Simulation summary

Compound; System; Functional; Remark; Result
H2(ads) → 2 H(ads) on Si-terminated tetragonal WSi2(112), Cl precoverage 8.0 nm⁻²; cell cross-section 1.24 nm^2; rev-vdW-DF2; "the layer has a lower arrangement that the search missed; the surface itself rearranges; may include a further rebuilding of the surface; the saddle is mainly another motion than the bond's breaking"; "H–H distance at the transition state (breaking bond) 0.77 angstrom; magnitude of the imaginary frequency at the transition state in the rigid-slab approximation 378 cm-1; Q_ads^TS (Bader, net) -0.01 e; ΔZPE‡ (forward) 0.04 eV"
elementary step H2(ads) + Cl(ads) → HCl(ads) + H(ads) on Al/Sc-terminated Al3Sc(111) at a precoverage of 8.6 Cl nm⁻²; cell cross-section 1.16 nm^2; rev-vdW-DF2; -; "H–H distance at the transition state (breaking bond) 1.33 angstrom; H···Cl distance in the TS geometry (bond making) 1.41 angstrom; magnitude of the imaginary frequency at the transition state in the rigid-slab approximation 569 cm-1; Q_ads^TS (Bader, net) -0.73 e; ΔZPE‡ (forward) 0.00 eV"